Simulation summary

DD-PBE0 on HSE06 geometries predicts that the sulfur-sulfur pair (SSi–SSi) in silicon (charge +1, spin 1/2, about D3d symmetry, nucleus: Si with 4 Si at 2.35 to 2.36 Å, 4.47 Å from the atom with the most spin, mean of 6 alike) (remark: probably depends on the cell's size; sensitive to the k-mesh) has a local spin population from Voronoi analysis of 0.002 electrons.
PBEsol on HSE06 geometries predicts that the aluminum-niobium pair (AlHf–NbHf) in m-hafnium oxide (charge +1, spin 1/2, about C1 symmetry, nucleus: Al with 6 O at 1.84 to 2.09 Å, part of the defect, 2.07 Å from the atom with the most spin) (remark: a lower, rearranged state exists) has a local spin population from Voronoi analysis of -0.006 electrons.
r2SCAN on HSE06 geometries gives the carbon-copper pair (C_O–Cu_i) in α-quartz silica (P3221) (charge +2, spin 1/2, about C1 symmetry, nucleus: Si with 3 O at 1.57 to 1.68 Å and 1 C at 1.84 Å, 1.84 Å from the atom with the most spin) (remark: may be spin-contaminated) a local spin population from Voronoi analysis of 0.014 electrons.
PBEsol on HSE06 geometries gives a mercury-on-tin substitution (HgSn) in rutile tin dioxide (charge -1, spin 1/2, about C2h symmetry, nucleus: Hg with 6 O at 2.14 to 2.31 Å, part of the defect and with the most spin) a local spin population from Voronoi analysis of 0.263 electrons.
HSE06 hybrid DFT gives the zinc-vacancy pair (ZnGa–VAs) in gallium arsenide (charge -1, spin 1/2, about Cs symmetry, nucleus: Ga with 3 As at 2.49 Å, with the most spin) (remark: this charge is never the stable one) a local spin population from Voronoi analysis of 0.403 electrons, a N_s↑ − N_s↓ in the atom's PAW sphere of 0.140 electrons, a p-orbital spin population in the atom's PAW sphere of 0.169 electrons and an integrated d spin density inside the atomic PAW sphere of -0.002 electrons.
HSE06 hybrid DFT predicts that a cobalt-on-zirconium substitution (CoZr) in baddeleyite (zirconia) (charge -1, spin 2, about C1 symmetry, nucleus: Co with 5 O at 1.89 to 2.30 Å, part of the defect and with the most spin) has a local spin population from Voronoi analysis of 3.204 electrons, a N_s↑ − N_s↓ in the atom's PAW sphere of 0.002 electrons, a p-orbital spin population in the atom's PAW sphere of 0.019 electrons and an integrated d spin density inside the atomic PAW sphere of 3.149 electrons.
r2SCAN on HSE06 geometries gives the manganese-vacancy pair (MnGa–VGa) in gallium nitride (charge -2, spin 3/2, about Cs symmetry, nucleus: Mn with 4 N at 1.72 to 1.99 Å, part of the defect and with the most spin) (remark: may be spin-contaminated) a local spin population from Voronoi analysis of 3.001 electrons.
r2SCAN on HSE06 geometries gives a mercury-on-silicon substitution (HgSi) in zinc-blende GeSi (an ordered alloy, charge 0, spin 1, about C3v symmetry, nucleus: Ge with 3 Si at 2.36 to 2.39 Å and 1 Hg at 2.59 Å, with the most spin, mean of 3 alike) (remark: the ground state is unsure) a local spin population from Voronoi analysis of 0.210 electrons.
HSE06 hybrid DFT gives the boron-phosphorus pair (BSi–PSi) in hafnon (hafnium silicate) (charge -1, spin 1/2, about C1 symmetry, nucleus: P with 4 O at 1.60 to 1.68 Å, part of the defect and with the most spin) (remark: this charge is never the stable one) a local spin population from Voronoi analysis of 0.480 electrons, a N_s↑ − N_s↓ in the atom's PAW sphere of 0.131 electrons, a p-orbital spin population in the atom's PAW sphere of 0.165 electrons and an integrated d spin density inside the atomic PAW sphere of 0.045 electrons.
PBEsol on HSE06 geometries gives the tungsten-vacancy pair (WHf–VO) in HZO (Pc) (polar orthorhombic phase, Hf and Zr in alternate (001) planes, charge +1, spin 1/2, on the O site with 2 Hf and 2 Zr at a mean 2.19 Å, about C1 symmetry, nucleus: Zr with 6 O at 2.03 to 2.34 Å, 3.35 Å from the atom with the most spin) a local spin population from Voronoi analysis of 0.012 electrons.
DD-PBE0 on HSE06 geometries predicts that the gallium-scandium pair (GaSi–ScSi) in 4H-silicon carbide (4H polytype, charge -1, spin 1/2, on the hexagonal site of Si and the quasi-cubic site of Si, about Cs symmetry, nucleus: Si with 4 C at 1.87 to 1.89 Å, 4.51 Å from the atom with the most spin, mean of 2 alike) has a local spin population from Voronoi analysis of 0.008 electrons.
DD-PBE0 on HSE06 geometries gives an antimony-on-gallium substitution (SbGa) in gallium phosphide (charge -1, spin 1/2, about C3v symmetry, nucleus: P with 3 Ga at 2.32 to 2.35 Å and 1 Sb at 2.59 Å, 2.59 Å from the atom with the most spin, mean of 3 alike) a local spin population from Voronoi analysis of 0.056 electrons.
HSE06 hybrid DFT predicts that a cobalt-on-titanium substitution (CoTi) in anatase titanium dioxide (charge -2, spin 3/2, about C2 symmetry, nucleus: Co with 6 O at 2.02 to 2.13 Å, part of the defect and with the most spin) has a local spin population from Voronoi analysis of 2.727 electrons, a N_s↑ − N_s↓ in the atom's PAW sphere of 0.007 electrons, a p-orbital spin population in the atom's PAW sphere of 0.012 electrons and an integrated d spin density inside the atomic PAW sphere of 2.698 electrons.
PBEsol on HSE06 geometries predicts that interstitial chromium (Cr_i) in germanium (at the measured lattice, charge +1, spin 5/2, about Td symmetry, nucleus: Ge with 4 Ge at 2.43 to 2.51 Å and 1 Cr at 2.58 Å, 2.58 Å from the atom with the most spin, mean of 4 alike) has a local spin population from Voronoi analysis of 0.074 electrons.
PBEsol on HSE06 geometries gives Ag on Zn's site next to a vacancy of Zn in wurtzite ZnO (P63mc) (charge -2, spin 1/2, about Cs symmetry, nucleus: Ag with 4 O at 1.97 to 2.39 Å, part of the defect and with the most spin) a local spin population from Voronoi analysis of 0.338 electrons.
r2SCAN on HSE06 geometries gives the gallium-silicon pair (GaGe–SiGe) in rutile germanium dioxide (charge +1, spin 1, about Cs symmetry, nucleus: Si with 6 O at 1.73 to 1.85 Å, part of the defect, 4.62 Å from the atom with the most spin) a local spin population from Voronoi analysis of -0.011 electrons.
HSE06 hybrid DFT predicts that a platinum-on-aluminum substitution (PtAl) in alpha-alumina (R-3c) (charge -1, spin 1, about C3 symmetry, nucleus: Pt with 6 O at 2.09 to 2.22 Å, part of the defect and with the most spin) has a local spin population from Voronoi analysis of 1.366 electrons, a N_s↑ − N_s↓ in the atom's PAW sphere of -0.002 electrons, a p-orbital spin population in the atom's PAW sphere of 0.005 electrons and an integrated d spin density inside the atomic PAW sphere of 1.366 electrons.
r2SCAN on HSE06 geometries predicts that the aluminum-vacancy pair (AlLa–VO) in A-type lanthanum oxide (charge -2, spin 1, on the O site with 4 La at a mean 2.39 Å, about C1 symmetry, nucleus: La with 6 O at 2.35 to 2.84 Å, 3.83 Å from the atom with the most spin) (remark: the ground state is unsure; probably depends on the cell's size) has a local spin population from Voronoi analysis of 0.135 electrons.